Simulation summary

DFT (PBEsol) predicts that P substituting for C (site 2 of 8) in Ti3Si5C8 (P3m1) (12.5% P) has a calculated energy of the lowest unoccupied state relative to the highest occupied state of 0.000 eV.